First-principles data

RhNaK₂F₆ (Fm3̄m) | mBJ | theoretical widest gap near the Fermi level 4.195 eV | theoretical gap between filled and empty levels 4.195 eV
Zn₃MgSi₂O₈ (Imm2), lithium dopant on a magnesium site, substitution level 1/4 | GGA-PBEsol | net spin moment of the cell 0.910 μB | largest spin moment on one atom 0.062 μB
NbVO₄ (C2/m) | r²SCAN | theoretical band gap 0.58 eV
AgAu₂ (Fddd), magnesium dopant on a silver site, substitution level 1/8 | OFR2 | density of states within about 0.4 eV of the Fermi level 0.297 states/eV per atom
ZnCd₃MgTe₅ (R3m) | r²SCAN | lattice constant a 4.558 Å | lattice constant c 56.00 Å | density 5.266 g/cm³ | mean distance to the nearest neighbour 2.768 Å | shortest distance between two atoms 2.649 Å
Cr₃Ta₁₃ (Amm2) | r²SCAN | lattice constant a 6.455 Å | lattice constant b 9.023 Å | lattice constant c 9.264 Å
cobaltite (CoAsS), (010) surface plane, 5.5 Å thick | HSE | ionization potential 5.64 eV
Co₂MoTi₃ (P4/mmm) | r2SCAN+rVV10 | energy of formation -0.23 eV per atom
In4SbSe3 (I4/mmm), (100) surface, 11.8 Å film | r²SCAN | mean distance to the nearest neighbour 2.859 Å | distance between the film's outermost nuclei 9.588 Å | shortest distance between two atoms 2.794 Å
AgAlS2 (P3m1), Ca substituting for Ag, 11.1% Ca | r²SCAN | lattice constant a 3.526 Å | lattice constant c 7.006 Å | mean distance from the doped site to its 4 nearest neighbours 2.681 Å | change in volume per atom 3.102 %
PbHfSr₂O₆ (P2₁/c) | HSE | lattice constant a 5.800 Å | lattice constant b 5.877 Å | lattice constant c 10.08 Å | density 7.768 g/cm³ | mean distance to the nearest neighbour 2.173 Å | β of the conventional cell 125.1 °
K3TeH (Pm-3m), Bi substituting for Te, 1 in 8 | r²SCAN | lattice constant a 5.360 Å | mean distance from the doped site to its 12 nearest neighbours 3.835 Å | change in volume per atom 1.207 %
WSn3S4Se4 (R3m) | GGA-PBEsol | density of states within about 0.4 eV of the Fermi level 0.435 states/eV per atom
NbAlO₄(010) slab (P2₁2₁2), 4.9 Å thick | GW (G0W0 from r2SCAN) | theoretical smallest direct gap 5.621 eV
scheelite-type ReRbO₄, tungsten dopant on a rhenium site, substitution level 1/8 | optB86b-vdW | net spin moment of the cell 1.003 μB | largest spin moment on one atom 0.201 μB
InCs₂Cl₅ (I4mm) | r²SCAN | volume 36.4 Å³ per atom
HfSrO₃ (Cmcm), indium dopant on a strontium site (4-fold site), substitution level 1/8 | TASK | net spin moment of the cell 0.997 μB | largest spin moment on one atom 0.445 μB
AlIn₃N₄ (Pc), oxygen dopant on a nitrogen site (site 4 of 4), substitution level 1/16 | PBEsol+D3(BJ) | theoretical widest gap near the Fermi level 0.478 eV | theoretical gap between filled and empty levels 0.000 eV
TiHfTe₄ (P2/m), sheet, 3 ML | rVV10 | work function 5.00 eV
Zr2Ru3PdSi3 (Amm2) | r²SCAN | volume 15.2 Å³ per atom
Sc₂S₂BrI (Pmm2), sheet, 2 ML | TASK (remark: doubtful) | ionization potential 6.54 eV
WV₂HfN₂(110) slab (P4mm), 6.5 Å thick | r²SCAN | density of states within about 0.2 eV of the Fermi level 0.619 states/eV per atom
NiIrMo₂Ge₂(001) slab (P4̄m2), 6.3 Å thick | HSEsol | density of states within about 0.2 eV of the Fermi level 0.323 states/eV per atom | spin polarisation near the Fermi level 36.39 % | largest spin moment on one atom 1.202 μB
TiMnSb (P4/nmm), (100) surface, 4.1 Å film | BLYP | work function 3.40 eV
Ga₄CoRh₃ (P4/mmm) | HSE (remark: doubtful: it includes the strain energy of another functional's geometry) | energy of formation -0.77 eV per atom
PtCoRh₂La₆ (R3), neutral missing rhodium atom (next to 1 Co and 6 La), 30-atom simulation cell, with respect to the elemental phases | PET-OMat-S (machine-learned potential) | defect formation energy 1.57 eV
BaPdP, (11-20) film, about 8 Å thick (on the ordered crystal's own axes) | HSE | theoretical band gap 0.00 eV
SrNiAl2 (R-3m), (11-20) surface, 12.5 Å film | GGA-PBEsol | surface energy 1.18 J/m²
Co2Cu3 (C2/m) | r²SCAN | density of states within about 0.4 eV of the Fermi level 0.702 states/eV per atom | spin polarisation near the Fermi level -59.41 % | largest spin moment on one atom 1.865 μB
PtIrCaSi₂(100) slab (P4/nmm), 4.1 Å thick | GGA-PBEsol | work function 4.16 eV
Ga2Al2BAs5 (Cm), neutral B interstitial, 30-atom cell | HSE | theoretical widest gap near the Fermi level 1.101 eV | theoretical gap between filled and empty levels 0.000 eV
Ca5AuZn4 (P4/mmm), neutral Ca vacancy (site 2 of 3), 40-atom cell, from the pure elements | SevenNet-l3i5 (machine-learned potential) | defect formation energy 1.38 eV